## PbTi₂O₆ [C2/m]
DFT-r2SCAN results
highest hole effective mass in any crystal direction: 3.83 m_e
vertical energy spacing from the valence band edge to the next band below: 0.29 eV
minimum energy spacing between the highest and second-highest valence bands near the band edge: 0.07 eV
depth of the highest opposite-spin valence state below the valence band maximum: 0.00 eV

## ordered Cd₀.₈Zn₀.₂S [R3m]
r²SCAN+rVV10 results
highest hole effective mass in any crystal direction: 3.66 m_e
vertical energy spacing from the valence band edge to the next band below: 0.00 eV
minimum energy spacing between the highest and second-highest valence bands near the band edge: 0.00 eV
depth of the highest opposite-spin valence state below the valence band maximum: 0.00 eV